Calculated properties

With DFT-HSE06, we obtain for substitutional lead on the gallium site in chromium gallium carbide MAX phase (1 out of 8) (remark: doubtful: the cells may be in different spin or electronic states, so their differences needn't come from the stated change) a ΔE_sub of -8.75 eV.